Calculated properties

| Compound | Symmetry | Case | Functional | Remark | Result |
|---|---|---|---|---|---|
| CoSi2 | Fm-3m | fluorite-type structure, under a constant hydrostatic pressure of 4 GPa, in tension along [111], other stresses relaxed, stress and strain counted from the hydrostatic state | PBEsol | - | true tensile stress σ at ε = 1% 2.48 GPa; true tensile stress σ at ε = 2.5% 5.95 GPa; true tensile stress σ at ε = 5% 10.6 GPa; true tensile stress σ at ε = 7.5% 13.4 GPa; true tensile stress σ at ε = 8.8% 13.8 GPa; true tensile stress σ at ε = 10% 14.1 GPa |
| Si | Fd-3m | under a constant hydrostatic tension of 2 GPa, in tension along [111], other stresses relaxed, stress and strain counted from the hydrostatic state | PBEsol | - | true tensile stress σ at ε = 15% 17.7 GPa; true tensile stress σ at ε = 17.5% 18.1 GPa; true tensile stress σ at ε = 20% 18.0 GPa; true tensile stress σ at ε = 22.5% 17.1 GPa |
| Ge | Fd-3m | ordered alloy with Sn on 1 of 8 Ge sites, neutral Ge7Sn cell of symmetry P-43m, in tension along [111], other stresses relaxed | r2SCAN | - | true tensile stress σ at ε = 15% 12.7 GPa; true tensile stress σ at ε = 17.5% 12.9 GPa; true tensile stress σ at ε = 20% 12.6 GPa |
| aluminum nitride | P6<sub>3</sub>mc, hexagonal | ordered alloy with boron at a site fraction x = 1/2 on the aluminum sublattice, wurtzite, charge-neutral AlBN<sub>2</sub> supercell, space group P3m1, B occupying entire (0001) planes, uniaxial tension along [0001], other stress components relaxed | r2SCAN | - | true tensile stress σ at ε = 1% 6.19 GPa; true tensile stress σ at ε = 2.5% 15.2 GPa; true tensile stress σ at ε = 5% 29.3 GPa; true tensile stress σ at ε = 7.5% 41.2 GPa; true tensile stress σ at ε = 10% 50.4 GPa; true tensile stress σ at ε = 12.5% 56.0 GPa |
| gallium(III) arsenide | F-43m, cubic | ordered alloy with carbon at a site fraction x = 1/8 on the arsenic sublattice, charge-neutral Ga<sub>8</sub>As<sub>7</sub>C cell with F-43m symmetry, under [111] uniaxial tensile stress, remaining stresses zero | r2SCAN | - | true tensile stress σ at ε = 13.1% 12.0 GPa; true tensile stress σ at ε = 13.8% 12.0 GPa; true tensile stress σ at ε = 14.4% 11.8 GPa; true tensile stress σ at ε = 15% 11.6 GPa |
| silicon nitride | P6<sub>3</sub>/m, hexagonal | β-Si<sub>3</sub>N<sub>4</sub> structure, uniaxial tensile stress along [10-11] | PBEsol | - | true tensile stress σ at ε = 15% 45.0 GPa; true tensile stress σ at ε = 17.5% 51.0 GPa; true tensile stress σ at ε = 20% 56.0 GPa; true tensile stress σ at ε = 22.5% 59.8 GPa; true tensile stress σ at ε = 25% 61.6 GPa |
| gallium(III) nitride | P6<sub>3</sub>mc, hexagonal | wurtzite-type, uniaxial tension along [2-1-10] superimposed on a constant 8 GPa hydrostatic pressure, other stresses relaxed, stress and strain excluding the hydrostatic preload | r2SCAN | - | true tensile stress σ at ε = 1% 3.01 GPa; true tensile stress σ at ε = 2.5% 7.35 GPa; true tensile stress σ at ε = 5% 14.2 GPa; true tensile stress σ at ε = 7.5% 20.2 GPa; true tensile stress σ at ε = 10% 25.4 GPa; true tensile stress σ at ε = 12.5% 30.0 GPa |
| cadmium telluride | F-43m, cubic | under uniaxial tension along [100], all other stress components relaxed | r2SCAN | - | true tensile stress σ at ε = 15% 4.88 GPa; true tensile stress σ at ε = 17.5% 5.88 GPa; true tensile stress σ at ε = 20% 6.88 GPa; true tensile stress σ at ε = 22.5% 7.88 GPa; true tensile stress σ at ε = 25% 8.86 GPa; true tensile stress σ at ε = 27.5% 9.80 GPa |
| silicon carbide | F-43m, cubic | under uniaxial tension along [100], all other stress components relaxed | RPBE | - | true tensile stress σ at ε = 15% 51.2 GPa; true tensile stress σ at ε = 17.5% 58.9 GPa; true tensile stress σ at ε = 20% 66.0 GPa; true tensile stress σ at ε = 22.5% 72.2 GPa; true tensile stress σ at ε = 25% 77.5 GPa; true tensile stress σ at ε = 27.5% 81.7 GPa |
| Mo | Im-3m | under a constant hydrostatic tension of 2 GPa, in tension along [100], other stresses relaxed, stress and strain counted from the hydrostatic state | r2SCAN | - | true tensile stress σ at ε = 15% 30.1 GPa |
| titanium mononitride | Fm-3m, cubic | relaxed [100] tensile loading at a fixed hydrostatic pressure of −2 GPa, stress and strain measured from equilibrium at that pressure | r2SCAN | past the first instability in r2SCAN | true tensile stress σ at ε = 10% 30.7 GPa; true tensile stress σ at ε = 12.5% 32.4 GPa; true tensile stress σ at ε = 15% 32.5 GPa; true tensile stress σ at ε = 17.5% 31.6 GPa |
| iron | Im-3m, cubic | under uniaxial tension along [100], all other stress components relaxed | r2SCAN | functionals differ widely for this metal | true tensile stress σ at ε = 1% 1.04 GPa; true tensile stress σ at ε = 2.5% 2.54 GPa; true tensile stress σ at ε = 5% 4.44 GPa; true tensile stress σ at ε = 7.5% 6.12 GPa; true tensile stress σ at ε = 10% 7.56 GPa; true tensile stress σ at ε = 12.5% 8.39 GPa |
| Ta | Im-3m | in tension along [221], other stresses relaxed | PBEsol | past the first instability in r2SCAN | true tensile stress σ at ε = 22.5% 24.5 GPa; true tensile stress σ at ε = 25% 26.0 GPa; true tensile stress σ at ε = 27.5% 27.1 GPa; true tensile stress σ at ε = 30% 27.5 GPa; true tensile stress σ at ε = 32.5% 27.2 GPa; true tensile stress σ at ε = 35% 26.1 GPa |
| silicon dioxide | P3<sub>1</sub>21, trigonal | α-quartz type, under purely uniaxial tensile stress along [2-1-10] | PBEsol | - | true tensile stress σ at ε = 1% 0.70 GPa; true tensile stress σ at ε = 2.5% 1.73 GPa; true tensile stress σ at ε = 5% 3.86 GPa; true tensile stress σ at ε = 7.5% 6.62 GPa; true tensile stress σ at ε = 10% 9.88 GPa; true tensile stress σ at ε = 12.5% 13.4 GPa |
| tantalum mononitride | P-6m2, hexagonal | WC structure, uniaxial tensile stress along [0001] superimposed on a constant 4 GPa hydrostatic pressure, stress and strain measured from the pressurized state | r2SCAN | past the first instability in r2SCAN | true tensile stress σ at ε = 32.5% 126.4 GPa; true tensile stress σ at ε = 35% 125.0 GPa; true tensile stress σ at ε = 37.5% 121.9 GPa |
| WSi2 | I4/mmm | C11b structure, under a constant hydrostatic pressure of 8 GPa, in tension along [001], other stresses relaxed, stress and strain counted from the hydrostatic state | RPBE | - | true tensile stress σ at ε = 1% 5.23 GPa; true tensile stress σ at ε = 2.5% 12.2 GPa; true tensile stress σ at ε = 5% 21.6 GPa; true tensile stress σ at ε = 7.5% 28.9 GPa |